DFT results

Within DFT-r2SCAN, tetragonal Sr3Au2Sn (space group P4/mmm) is found to have a theoretical bandgap energy of 0.00 eV.
Within DFT-PBEsol, orthorhombic LiMnZrS4 (space group Imma) is found to have a ΔEf of -1.16 eV/atom.
A neutral Ti vacancy (V_{Ti}) in orthorhombic TiTaCo2Al4 (space group Pmm2) (32-atom supercell, elemental reference states) was studied in MACE-MPA-0 (machine-learned potential), where its energy of formation equals 2.71 eV.
The (001) surface of Au5Ag6Zn (space group Immm) (6.0 Å film) was studied in PET-OMat-S (machine-learned potential), where its specific surface energy equals 0.84 J/m².
Cu incorporated on the Mg sublattice (Cu_{Mg}) in rhombohedral MgLa2SiO6 (space group R-3) (1 out of 7) was studied in DFT-r2SCAN, where its total spin magnetic moment of the cell equals 1 μ_B and its maximum site-projected spin moment equals 0.693 μ_B.
the rhombohedral NbAu4(10-11) surface (space group R-3m) (10.0 Å thick film) was studied in BEEF-vdW, where its density of states within about 0.2 eV of the Fermi energy equals 0.419 states/eV per atom.
Within DFT-r2SCAN, a neutral Ge-on-Nb antisite in ScGeNbO6 (space group P42nm) (36-atom cell, from the pure elements) is found to have an energy of formation of 6.22 eV.
Within DFT-PBEsol, the rhombohedral BaSrPtSi(11-20) surface (space group R3m) (8.5 Å thick film) is found to have a density of states within about 0.2 eV of the Fermi energy of 1.002 states/eV per atom.
the fluorite-type NpH2(111) surface (5.9 Å thick film) was studied in PBEsol+SOC (remark: not the ground state), where its theoretical bandgap energy equals 0.00 eV.
monoclinic Sc8PdCu2 (space group C2/m) was studied in mBEEF, where its density of states within about 0.4 eV of the Fermi energy equals 0.889 states/eV per atom.
L10 PtHg was studied in DFT-r2SCAN, where its density of states within about 0.2 eV of the Fermi energy equals 0.248 states/eV per atom and its average Fermi velocity equals 11.21 10⁵ m/s.
Within DFT-r2SCAN, a neutral H interstitial (H_{i}) in orthorhombic PtNiCuAl (space group Pmmm) (calculated in a cell of 32 atoms) is found to have a max. displacement of host atoms of 0.060 Å.
The (100) surface of Tb2B2C3 (space group Cmmm) (6.6 Å film) was studied in DFT-PBEsol, where its mean nearest-neighbour distance equals 1.719 Å, its distance between the top and bottom atomic planes of the slab equals 5.307 Å and its smallest interatomic separation equals 1.326 Å.
A neutral C vacancy (V_{C}) (next to 2 Ta and 4 Ti) in tetragonal TiTaC2 (space group P4/mmm) (calculated in a cell of 32 atoms) was studied in DFT-r2SCAN (remark: doubtful), where its density of states within about 0.4 eV of the Fermi energy equals 0.286 states/eV per atom.
Within DFT-HSE06, the orthorhombic Hf3Zr6N(010) surface (space group Cmc21) (8.4 Å thick film) is found to have a theoretical bandgap energy of 0.00 eV.
Within DFT-r2SCAN, monoclinic Pd3AuTe8 (space group C2/m) is found to have a lattice parameter along the a axis of 10.43 Å, a lattice parameter b of 8.178 Å and a cell parameter along the c axis of 8.813 Å.
the scheelite GdNbO4(101) surface (4.7 Å thick film) was studied in DFT-PBEsol, where its ionization potential (IP) equals 5.21 eV.
Neutral Sb on the In site (Sb_{In}) (site 4 of 4) in rhombohedral In4Ga3As6Sb (space group R3m) (calculated in a cell of 42 atoms) was studied in r²SCAN+D4, where its theoretical E_LUMO − E_HOMO equals 0.000 eV.
Within DFT-r2SCAN, a neutral native K interstitial (K_{i}) in trigonal K2MgCoH6 (space group P-3) (calculated in a cell of 30 atoms) is found to have a density of states within about 0.4 eV of the Fermi energy of 0.123 states/eV per atom, a spin polarization near the Fermi level of 99.12 %, a total spin magnetic moment of the cell of 4 μ_B and a maximum site-projected spin moment of 0.947 μ_B.
Within r²SCAN+D3(BJ), neutral Se on the S site (Se_{S}) (site 3 of 3) in trigonal Hf5S3Se5Te2 (space group P3m1) (45-atom supercell, elemental reference states) is found to have an energy of formation of 0.45 eV.
the monoclinic NiAu2Sn4(001) surface (space group C2/m) (11.5 Å thick film) was studied in GAM, where its density of states within about 0.2 eV of the Fermi energy equals 0.445 states/eV per atom.
A neutral Te vacancy (V_{Te}) (next to 1 Ca, 3 Pb and 2 Sn) in monoclinic CaPb2SnTe4 (space group P2/m) (calculated in a cell of 32 atoms) was studied in DFT-r2SCAN, where its average outward relaxation of the first-neighbor shell around the defect equals -0.125 Å and its max. displacement of host atoms equals 0.511 Å.
Within DFT-HSE06, a neutral Ga vacancy (V_{Ga}) (site 2 of 3) in trigonal Sc4InGa3N8 (space group P3m1) (48-atom supercell, elemental reference states) (remark: doubtful: it includes the strain energy of another functional's geometry) is found to have an energy of formation of 7.44 eV.
A neutral Pt vacancy (V_{Pt}) in cubic RhPtGe (space group F-43m) (calculated in a cell of 24 atoms) was studied in rev-vdW-DF2, where its density of states within about 0.4 eV of the Fermi energy equals 0.413 states/eV per atom.
Within DFT-PBEsol, rhombohedral Ru3PtGa4 (space group R-3m) is found to have a density of states within about 0.2 eV of the Fermi energy of 0.321 states/eV per atom, a polycrystalline shear modulus in the Voigt-Reuss-Hill approximation of 100.3 GPa, a VRH-averaged elastic modulus E of 261.7 GPa, an elastic constant C11 of 357.5 GPa, an elastic constant C12 of 158.6 GPa and an elastic constant C13 of 154.4 GPa.
Within DFT-PBEsol, rhombohedral HgZn2S2Se (space group R3m) is found to have a lowest q = 0 optical phonon frequency ν_opt (minus sign if imaginary) of 27.56 cm-1.
Within DFT-PBEsol, a neutral Ge vacancy (V_{Ge}) (next to 2 Ge, 2 Si, 7 Ti and 1 W) in monoclinic WTi7Si5Ge3 (space group Pm) (calculated in a cell of 32 atoms) is found to have an average outward relaxation of the first-neighbor shell around the defect of -0.066 Å and a max. displacement of host atoms of 0.380 Å.
Within DFT (LDA), the (110) surface of TiVMoCo (space group F-43m) (10.5 Å film) (remark: doubtful: it includes the strain energy of another functional's geometry) is found to have a specific surface energy of 2.87 J/m².
Pd incorporated on the Ga sublattice (Pd_{Ga}) in Mo2GaC MAX phase (space group P63/mmc) (1 out of 8) was studied in TM, where its density of states within about 0.4 eV of the Fermi energy equals 0.600 states/eV per atom.
A neutral Sn vacancy (V_{Sn}) (site 1 of 2) in tetragonal MgIn12Sn3 (space group P4/mmm) (32-atom supercell, elemental reference states) was studied in DFT (LDA) (remark: doubtful: it includes the strain energy of another functional's geometry), where its energy of formation equals 0.42 eV.
A sheet of hexagonal MoSeTe (space group P63mc) (layer number N = 1) was studied in GW (G0W0@HSE06), where its theoretical minimum direct band gap equals 2.196 eV.
A neutral N vacancy (next to 3 In and 1 Sc) in ScInAlN3 (space group P3m1) (48-atom cell) was studied in DFT-r2SCAN, where its average outward relaxation of the first-neighbor shell around the defect equals -0.095 Å and its max. displacement of host atoms equals 0.114 Å.